Computed values

With r²SCAN with the coupling to phonons, we obtain for tetragonal In₃ZnBa (I4mm) a Sommerfeld coefficient γ in r2SCAN of 5.94 mJ/(mol K²).